DFT results

crystal	space group	system	theory	result
Al2BP3	I-4m2	+0.5% uniaxial strain along [100]	optB86b-vdW	directionally averaged hole effective mass (harmonic mean) 0.344 m_e
B1 lithium fluoride	-	under biaxial strain of +1% in the (111) plane	DFT-PBEsol	E_strained − E_unstrained 0.413 meV per atom; direction-averaged in-plane stress σip (positive for tension) 1.690 GPa
rock salt calcium monotelluride	Fm-3m	under biaxial strain of -3% in the (111) plane	PET-OMAD-S (machine-learned potential)	E_strained − E_unstrained 12.71 meV per atom; direction-averaged in-plane stress σip (positive for tension) -2.224 GPa
ZnSiN2	R3m	-1.5% biaxial strain in the (0001) plane	PBE+D3(BJ)	elastic stiffness c13 100.7 GPa; elastic stiffness c33 396.0 GPa; elastic stiffness c44 73.27 GPa; E_strained − E_unstrained 6.054 meV per atom; direction-averaged in-plane stress σip (positive for tension) -6.196 GPa; Voigt-Reuss-Hill Poisson ratio ν_VRH 0.292